DFT results

YInGaP3 (C2/m) | PET-OMat-S (machine-learned potential) | G_VRH: 31.51 GPa | isotropic Young's modulus in the Voigt–Reuss–Hill (VRH) scheme: 82.81 GPa | νH: 0.314 | isotropic aggregate VP: 4.879 km/s | shear sound speed (polycrystalline): 2.539 km/s | elastic Debye temperature θD: 307.9 K